Simulation summary

crystal & case & functional & remark & result \\
\hline
amorphous InGaZnO4 of low density (4.75 g/cm³) & O atom (bonded to 1 In and 2 Zn; 3.71 Å from the defect) at an O vacancy holding two H (charge 0; as two H on metals; the missing O was bonded to 2 In, 1 Ga and 1 Zn; nearest metals Zn at 2.0 Å, Ga at 2.4 Å, In at 2.5 Å, In at 2.5 Å and Ga at 3.3 Å) & HSE06 on r²SCAN geometries & such values missed their lab check; a learned potential made the glass & quadrupole coupling C_Q of ¹⁷O 4.56 MHz \\
α-cristobalite SiO$_2$(101) at a single-silanol coverage of 4.9 groups/nm² & etch step (*O)3SiF + HBr(g) → (*O)2SiBrF + *OH (HBr breaking the Si-O back bond), 1.63 nm² cell & transition-state theory on HSE06-D3(BJ)//r²SCAN+rVV10 & r2SCAN+rVV10 missed its lab check on barriers & log10 of the rate of crossing the barrier in s⁻¹ (from the gas at 1 Torr, per free site, 25 °C) -16.9; log10 of the rate of crossing the barrier in s⁻¹ (from the gas at 1 Torr, per free site, 250 °C) -8.8; log10 of the rate of crossing the barrier in s⁻¹ (from the gas at 1 Torr, per free site, 600 °C) -4.4; log10 of the rate constant of crossing the barrier in s⁻¹ (from the adsorbed state, 25 °C) -12.4; log10 of the rate constant of crossing the barrier in s⁻¹ (from the adsorbed state, 250 °C) -2.0; log10 of the rate constant of crossing the barrier in s⁻¹ (from the adsorbed state, 600 °C) 3.6 \\